Simulation summary

a rearranged form of amorphous Si3N4 with F and NH, after replacing 5.2 N per nm² by 3 F each (1.16 nm² cell) was studied in r2SCAN+rVV10 (remark: a rebuilt layer, which a real surface needn't reach; one patch of a glass that a learned potential made), where its LUMO energy of the top half of the slab with respect to the vacuum level equals -1.99 eV.
An ordered monolayer of the thiol C18H38S (R-SH → RS* + ½ H2, R = octadecyl) on clean β-Mo2N (001) surface (5.54 molecules per nm², 1 per cell) was studied in optB88-vdW on rev-vdW-DF2 geometries (remark: not checked against measurements; r2SCAN+rVV10's magnetism here may be an artefact; noisy by about 0.05 eV), where its substrate workfunction (WF) before SAM deposition equals 4.15 eV.
A missing O atom adjacent to a La dopant on an Al site in α-alumina (net spin 1 μB at charge +1 and 0 μB at charge 0) was studied in DFT-r2SCAN (remark: such energies were too low in their lab check), where its photon energy of vertical emission on electron capture at charge +1, if radiative equals 1.76 eV, its vertical electron photoionization energy of the defect in charge state 0 equals 4.54 eV, its vertical PL energy, valence band hole captured by the defect at q = 0 equals 2.61 eV and its vertical photoionization energy for hole emission from charge state +1 equals 5.39 eV.
Within HISS, F interstitial near the amorphous HfO2/amorphous InGaZn4O7 interface (1.9 Å into the amorphous HfO2 from interface 1, bonded to 3 Hf at charge +1, bonded to 4 Hf at charge -1) (remark: one site in one model; shallow levels aren't counted; includes a wider rearrangement of the stack; the defect moves or rebonds away from this site) is found to have a preferred charge state for a Fermi level at the valence band top of amorphous InGaZn4O7 of 1 e and a defect charge state with the Fermi level at the conduction band edge of amorphous InGaZn4O7 of -1 e.